Calculations on Li3PaNp2Te6 (C2/m) with r2SCAN+rVV10 yield a site moments (Pa) of 1.38 μB and a site moments (Np) of 3.91 μB. Calculations on ErO(OH) (P21/m) with r2SCAN shifted to the HSE06 gap yield a refractive index at 589 nm (perpendicular to the ab plane) of 1.82, a refractive index at 589 nm (along b) of 1.87 and a refractive index at 589 nm (along a) of 1.87.